Computed values

Task: estimate the HISS result for a substitutional platinum atom in cubic diamond (carbon) (μ_tot(q = -1) = 3 μB, μ_tot(q = -2) = 2 μB) (remark: this method missed its lab check).
Answer: (−2/−1) defect level above the top of the valence band 5.75 eV and (−2/−1) defect level below the bottom of the conduction band 0.27 eV

Q: What does r2SCAN meta-GGA give for arsenic on the aluminum site in α-alumina (space group R-3c) (μ_tot(q = +1) = 1 μB, μ_tot(q = 0) = 0 μB) (remark: one charge is never the lowest (negative U); this method missed its lab check)?
A: The (0/+1) defect level above the top of the valence band is 2.66 eV and the donor ionization energy (0/+1) is 4.49 eV.

Task: estimate the r2SCAN meta-GGA result for an Ir atom inserted into amorphous AlN (lowest-energy site per supercell, averaged over supercells) (remark: not checked against measurements; a learned potential made the glass).
Answer: (0/+1) defect level above the top of the valence band 0.81 eV and acceptor ionization energy (−1/0) 1.43 eV

Q: What does DD-r2SCAN give for scandium on the hafnium site neighboring hydrogen at an interstitial site in ordered Hf0.5Zr0.5O2 (space group Pc) (total magnetic moment 1 μB for q = +1 and 0 μB for q = 0, metastable configuration at q = +1) (remark: the host itself traps this carrier about as well)?
A: The (0/+1) defect level above the top of the valence band is 0.90 eV and the donor ionization energy (0/+1) is 5.43 eV.

Task: estimate the DD-r2SCAN result for zinc on the gallium site neighboring the phosphorus vacancy in zinc-blende gallium phosphide (lowest formation energy configuration for each q) (remark: not checked against measurements).
Answer: (0/+2) defect level above the top of the valence band 0.44 eV, pressure coefficient of ε(+2/0) − E_V -79 meV/GPa and d[E_C − ε(+2/0)]/dP 61 meV/GPa

Task: estimate the r2SCAN+rVV10 with HSE06 band edges result for iron on the zinc site in ordered Mg0.5Zn0.5Se (space group P-4m2) (ordered alloy) (remark: less sure for a partly filled d or f shell; the host's gap may be too narrow; this method missed its lab check).
Answer: (0/+1) defect level above the top of the valence band 1.05 eV and donor ionization energy (0/+1) 1.89 eV

Q: What does r2SCAN meta-GGA give for strontium on the hafnium site neighboring strontium on the hafnium site in ferroelectric orthorhombic hafnium oxide (lowest formation energy configuration for each q) (remark: not checked against measurements)?
A: The acceptor ionization energy (−1/0) is 0.30 eV, the pressure coefficient of ε(0/-1) − E_V is 4 meV/GPa and the d[E_C − ε(0/-1)]/dP is 7 meV/GPa.

Q: What does r2SCAN+rVV10 with HSE06 band edges give for Au on Ge's site in Ge4SeS3 (space group P-1) (an ordered alloy, on the 2i site with 2 S + 1 Se neighbours at a mean 2.48 Å) (remark: spin-orbit coupling matters here, and is left out; less sure for a partly filled d or f shell; may be too deep; this method missed its lab check)?
A: The (−3/−1) defect level above the top of the valence band is 1.12 eV and the (−3/−1) defect level below the bottom of the conduction band is 0.50 eV.

Q: What does r2SCAN with HSE06 band edges + a polaron self-interaction correction give for potassium on the aluminum site in YAl3N4 (space group Cm) (alloy with ordered site occupancy, 2a crystallographic site with 4 adjacent nitrogen atoms, 1.95 Å away on average) (remark: the host's gap may be too narrow)?
A: The (−2/−1) defect level above the top of the valence band is 1.57 eV and the (−2/−1) defect level below the bottom of the conduction band is 2.13 eV.

Task: estimate the HSE06 hybrid DFT result for lithium on the aluminum site neighboring yttrium on the aluminum site in wurtzite aluminum nitride (space group P6_3mc) (lowest formation energy configuration for each q) (remark: not checked against measurements).
Answer: (−2/−1) defect level above the top of the valence band 1.91 eV, pressure coefficient of ε(-1/-2) − E_V 9 meV/GPa and d[E_C − ε(-1/-2)]/dP 34 meV/GPa

Task: estimate the G0W0@r2SCAN + r2SCAN relaxation energies result for sulfur on the oxygen site in magnesium aluminate spinel (remark: the host's gap may be too narrow; not converged with the cell's size; not checked against measurements).
Answer: (+1/+2) defect level above the top of the valence band 2.19 eV and (0/+1) defect level above the top of the valence band 2.10 eV

Task: estimate the DD-RSH-CAM result for rhodium on the silicon site in ZrSiO4 (zirconium silicate) (space group I4_1/amd) (remark: less sure for a partly filled d or f shell).
Answer: (−3/−2) defect level above the top of the valence band 6.47 eV and (−3/−2) defect level below the bottom of the conduction band 1.53 eV

Q: What does HSE06 hybrid DFT give for tungsten on the indium site in ordered In0.25Al0.75P (space group P-43m) (ordered alloy) (remark: spin-orbit coupling matters here, and is left out; less sure for a partly filled d or f shell; a charge may not be stable; the host's gap may be too narrow)?
A: The (+1/+2) defect level above the top of the valence band is 0.02 eV and the (+1/+2) defect level below the bottom of the conduction band is 2.38 eV.

Task: estimate the HSE06 + a hydrogenic model with r2SCAN's band mass result for lithium at an interstitial site in luzonite Ga0.75Al0.25As (space group P-43m) (ordered alloy) (remark: a lower state may be missing; this method missed its lab check).
Answer: (0/+1) defect level above the top of the valence band 1.67 eV and donor ionization energy (0/+1) 0.00 eV

Task: estimate the r2SCAN meta-GGA result for a substitutional germanium atom neighboring carbon at an interstitial site in diamond cubic silicon (space group Fd-3m) (μ_tot(q = 0) = 0 μB, μ_tot(q = -1) = 1 μB) (remark: this method missed its lab check).
Answer: acceptor ionization energy (−1/0) 0.72 eV and (−1/0) defect level below the bottom of the conduction band 0.06 eV

Q: What does DD-r2SCAN give for carbon on the oxygen site neighboring lanthanum on the zirconium site in monoclinic zirconia (space group P2_1/c) (lowest formation energy configuration for each q) (remark: its two charges lie on unlike sites or axes; not checked against measurements)?
A: The (0/+3) defect level above the top of the valence band is 3.38 eV, the pressure coefficient of ε(+3/0) − E_V is 21 meV/GPa and the d[E_C − ε(+3/0)]/dP is -19 meV/GPa.

Q: What does DD-RSH-CAM give for interstitial N in Zn4SeS3 (space group P-43m) (an ordered alloy) (remark: a lower state may be missing; this method missed its lab check)?
A: The (0/+1) defect level above the top of the valence band is 1.37 eV, the donor ionization energy (0/+1) is 2.34 eV, the acceptor ionization energy (−1/0) is 2.66 eV and the (−1/0) defect level below the bottom of the conduction band is 1.05 eV.

Task: estimate the HISS result for gold on the gallium site in β-gallium oxide (gallium site having 6 oxygen neighbours, mean distance 2.00 Å, excess of spin-up over spin-down worth 0 μB at charge 0 and 1 μB at charge -1) (remark: this method missed its lab check).
Answer: acceptor ionization energy (−1/0) 3.79 eV and (−1/0) defect level below the bottom of the conduction band 1.60 eV

Task: estimate the HISS result for C on Si's site next to a vacancy of O in alpha-quartz SiO2 (space group P3221) (net spin 1 μB at charge +1 and 0 μB at charge 0, in a metastable form at charge 0) (remark: one charge is never the lowest (negative U); this method missed its lab check).
Answer: (0/+1) defect level above the top of the valence band 4.02 eV and donor ionization energy (0/+1) 4.96 eV

Q: What does DD-r2SCAN give for a vacancy of Ge next to interstitial O in diamond-cubic Ge (space group Fd-3m) (net spin 0 μB at charge 0 and 1 μB at charge -1)?
A: The acceptor ionization energy (−1/0) is 0.25 eV and the (−1/0) defect level below the bottom of the conduction band is 0.46 eV.

Task: estimate the G0W0@r2SCAN + r2SCAN relaxation energies result for selenium on the oxygen site in C-type scandium oxide (remark: an unsure finite-size correction; the host's gap may be too narrow; not converged with the cell's size; not checked against measurements).
Answer: (+4/+6) defect level above the top of the valence band 0.66 eV and (+2/+4) defect level above the top of the valence band 1.63 eV

Task: estimate the DD-RSH-CAM + a hydrogenic model with r2SCAN's band mass result for magnesium on the bismuth site in rhombohedral bismuth selenide (remark: spin-orbit coupling matters here, and is left out; this method missed its lab check).
Answer: acceptor ionization energy (−1/0) 0.00 eV and (−1/0) defect level below the bottom of the conduction band 0.75 eV

Task: estimate the G0W0@r2SCAN + r2SCAN+rVV10 relaxation energies result for selenium on the antimony site in zinc-blende aluminum antimonide (remark: spin-orbit coupling matters here, and is left out; not converged with the cell's size; not checked against measurements).
Answer: (0/+1) defect level above the top of the valence band 1.70 eV
As measured, AlSb (F-43m) has a defect level below the conduction band of 0.147 eV (for Se, donor).

Q: What does HSE06 hybrid DFT give for silicon on the lanthanum site neighboring strontium on the lanthanum site in hexagonal lanthanum oxide (lowest formation energy configuration for each q) (remark: its two charges lie on unlike sites or axes; not checked against measurements)?
A: The (−2/0) defect level above the top of the valence band is 4.83 eV, the pressure coefficient of ε(0/-2) − E_V is 35 meV/GPa and the d[E_C − ε(0/-2)]/dP is -29 meV/GPa.